Calculated properties

1. Pb2Zn2KRb3 (space group Pm, #6), -1.5% biaxial strain in the (001) plane: GLLB-SC directional harmonic mean hole mass ⟨1/mh*⟩⁻¹ 1.492 m_e
2. RhIrMoTa (space group Pmmm, #47): DFT (PBEsol) E_f -0.42 eV per atom
3. CaHOBr (space group P6_3mc, #186): r2SCAN meta-GGA Debye temperature derived from elastic moduli 325.4 K
4. ZrBaSe3 (space group I4/mcm, #140): r2SCAN+rVV10 (remark: doubtful: it includes the strain energy of another functional's geometry) E_f -1.92 eV per atom
5. Hf4Fe3Pt (space group P4/mmm): DFT-LDA E_f -0.58 eV per atom
6. PbSr4S5 (space group I4/m, #87): HSE06 hybrid DFT E_f -1.96 eV per atom
7. RuCo4Ga3 (space group P4/mmm): r2SCAN meta-GGA density of states within about 0.2 eV of the Fermi energy 0.623 states/eV per atom, electron spin polarization in an energy window around EF -1.35 %, highest spin magnetic moment among all atomic sites 1.264 μ_B
8. Y2MnNi4As3 (space group P-4m2): HSE06 hybrid DFT (remark: doubtful: it includes the strain energy of another functional's geometry) E_f -0.85 eV per atom